Computed values

C15 ThIr$_{2}$ (100)
functional: DFT-r2SCAN
work function: 3.34 eV

LaRu2 (P63/mmc)
functional: DFT-PBE
total magnetic moment per atom: 0.00 μ_B/atom